crystal	case	theory	remark	log10 θ_eq of the intact molecule at 250 °C, neglecting reactions
hydroxylated monoclinic ZrO2(-111), with 4.5 bridging OH per nm², carrying the product of O-H* + MoOF4 → O-MoOF3* + HF	H2 adsorbed, 1.33 nm² cell, gas at 10 Pa	transition-state theory on rev-vdW-DF2//r2SCAN+rVV10	not checked against measurements; includes a rearrangement of the surface	-9.5